C guest atoms at the symmetric (11-23)[1-100] tilt boundary of hcp Ru, interstitial solute, N/A = 1.21 nm⁻²; PBEsol + Landauer transport (remark: the same calculation in r2SCAN missed its lab check on pure metals' clean boundaries; may not be converged); impurity-induced excess boundary resistance (resistance × area): -0.032 fΩ m²; RA product: 0.615 fΩ m²; average probability of electron reflection: 51.6 %; area-normalised Landauer conductance, G/A: 0.8381 ×10¹⁵ S/m²
the gas-phase reaction MoO2Br2 + Si(NH2)3 → MoO2Br + SiBr(NH2)3, second reactant: a molecular model of a K centre, which is a threefold Si with an unpaired electron; surface modeled: silicon nitride; ωB97X-D3(BJ); Hirshfeld atomic charge of molybdenum in product 1: 0.83 e; r(Si–Br) for the bond formed in the second product: 2.24 Å; MBO of the newly formed Si–Br bond in product 2: 1.05; Si Hirshfeld charge (product 2): 0.43 e
thermal ALD of PtSi on Si-terminated PtSi(011) (axes b < a < c) from Pt(CH3)2(cod), then SiH2I2, doses: 10 Pa for 2 s then 100 Pa for 10 s, with 5 s purges, cod: 1,5-cyclooctadiene; a mean-field microkinetic model on rev-vdW-DF2 (worse than guessing on published processes) (remark: this model missed its lab check; growth from the precursor alone may be false; the model has no sink for the precursor's carbon, so any that stays limits growth; some by-products' volatility is assumed; saturation is unsure, as dense layers rebuild the surface; no growth of PtSi, with solid C favoured; that may be false, as this functional puts deposition too far uphill; not yet steady); net Pt GPC at 400 °C: 0.00 atoms/nm²; net Si GPC at 400 °C: 0.00 atoms/nm²
a-InGaZnO4 (cooling rate 3 K/ps), In atom (bonded to 5 O and 1 H; to 6 O without the defect; 2.02 Å from the defect) at an O vacancy holding one H (charge +1; as H on metal; the missing O was bonded to 2 In and 1 Ga; nearest metals Ga at 1.9 Å, In at 2.0 Å, In at 2.4 Å, Ga at 3.3 Å and Zn at 3.4 Å); r2SCAN (remark: not checked against measurements; a learned potential made the glass; without the cell's charged background, about 0.2 eV higher per unit of positive charge; with the core hole its sign may differ); In 1s binding energy shift in the initial-state approximation, relative to the In mean in the pristine film: 0.50 eV; change in the atom's initial-state In 1s binding energy on introducing the defect: 0.36 eV
aqueous oxidation of the Si-Si bond of Si(OH)3-SiH3 (a cluster model of silicon) by peracetic acid with HF, stepwise oxidation by 1 molar preassociated etchant with 3 added explicit waters; LC-ωPBE-D3(BJ)/SMD//B3LYP-D4 (remark: this method missed its lab check); ΔG of the reactant complex vs. separated reactants (25 °C): 13.5 kJ/mol; free energy of TS1 with respect to the isolated reactants at 25 °C (Si–O formation with 2 H transfers): 67.3 kJ/mol; Gibbs free energy change for forming the intermediate adduct from the separated reactants at 25 °C: 64.8 kJ/mol; ΔG(25 °C) for separated reactants → TS2 (Si–Si and O–O cleavage with Si–O formation and H transfer): 93.3 kJ/mol; Gibbs free energy of the product complex relative to the separated reactants at 25 °C: -530.8 kJ/mol
gaseous Ru(CH3O)Cl3; ωB97X-D3(BJ) (remark: a ground state's spin is unsure); permanent electric dipole moment (μ): 4.00 D
Cu(111) (clean surface), tetrakis(dimethylamido)hafnium adsorbed on a full inhibitor layer of thiophene (bound by thiophene → C4H3S* + ½ H2; 4.7 per nm²), 1.48 nm² surface unit cell; r²SCAN+rVV10 (remark: not checked against measurements); molecular adsorption energy, E(surface + molecule) − E(surface) − E(molecule): -0.61 eV
SiCH2CHCH2 adsorbed on Co/Si-terminated CoSi2(110); RPBE//rev-vdW-DF2 (remark: the same calculation in rev-vdW-DF2 missed its lab check); formation energy relative to CH4(g), SiH4(g) and H2(g): 2.80 eV
Cu2O in Pn-3m, interstitial Si; DD-RSH-CAM (remark: this charge state isn't settled); d_min(Si–O), q = +1: 1.66 Å; d_min(Si–O), q = -1: 1.66 Å
complex of Al(C2H5)F2 with Al(C2H5)2F formed when AlF3 and Al(C2H5)3 exchange ligands in the gas phase, singlet state; r²SCAN-D4//ωB97X-D3(BJ) (remark: not checked against measurements); ΔH(298 K) relative to separated reactants: -232.7 kJ/mol
aluminum nitride (AlN), O replacing N neighboring Zr replacing Al (O_N–Zr_Al), charge 0, Cs symmetry, atom: the defect's O, with 3 Al and 1 Zr as neighbours; HSE06 at r²SCAN's lattice (remark: the ground state's spin is unsure); Einstein wavenumber ν̃_E in the stiffest direction with the remaining atoms held fixed: 596 cm^-1
gaseous AsH(CF3), name: hydrido(trifluoromethyl)arsenic; ωB97X-D3(BJ); Hirshfeld partial charge on arsenic: 0.15 e; Hirshfeld partial charge on hydrogen: -0.01 e; trifluoromethyl group charge (Hirshfeld): -0.14 e; unpaired spin population on arsenic from Hirshfeld analysis: 0.91; unpaired spin population on hydrogen from Hirshfeld analysis: 0.02; Hirshfeld-integrated spin density ρs on the trifluoromethyl group: 0.07
the gas-phase dissociative electron attachment e⁻ + SnCl(OH)3 → Sn(OH)3 + Cl⁻; PBE0-D3(BJ)//ωB97X-D3(BJ) (remark: not checked against measurements); thermodynamic threshold (T = 0 K): 0.15 eV
gas-phase reaction SiH2Me2 + HF → SiH2MeF + CH4; transition-state theory on PBE0-D3(BJ) (remark: not checked against measurements; the barrier from the reactants' complex may be much higher); log10 of the pseudo-first-order rate constant in s⁻¹ at 100 Pa of co-reactant and 200 °C: -11.9; log10 of the pseudo-first-order rate constant in s⁻¹ at 100 Pa of co-reactant and 300 °C: -9.3; log10 of the pseudo-first-order rate constant in s⁻¹ at 100 Pa of co-reactant and 400 °C: -7.5
α-alumina in R-3c, no. 167, oxygen divacancy (Vac_O–Vac_O), charge -1, spin 1/2, about Ci symmetry, nucleus: Al with 6 O at 1.84 to 1.98 Å, 5.52 Å from the atom with the most spin, mean of 2 alike; DD-PBE0 on HSE06 geometries; aluminum-27 nuclear quadrupole coupling eQV_zz/h: 2.63 MHz; Voronoi spin population of the atom: 0.003 electrons
polar orthorhombic (Pca21) ZrO2 with Sc on 9.38% of the cation sites and V on 9.38% of the cation sites, fully relaxed, one Zr26Sc3V3O64 special quasirandom structure (SQS), single-domain, x_1 along the long axis and x_3 along P, with P referenced to fluorite; PBEsol (remark: not checked against measurements); C11: 275 GPa; C22: 324 GPa; C33: 336 GPa; C23: 115 GPa; C13: 79 GPa; C12: 99 GPa